Simulation summary

r²SCAN+D4 gives SiTeS (C2) (remark: doubtful: it includes the strain energy of another functional's geometry) a mixing enthalpy with respect to Ibam SiS2 and Ibam SiTe2 of 32.61 meV/atom.